Simulation summary

Formula, Space group, Functional, Remark, Mixing enthalpy with respect to Pnma Bi2S3 and Pnma Bi2Te3 [meV/atom]
Bi8Te3S9, Pm, rVV10, doubtful: the cell and its end members may not have kept one structure, 19.48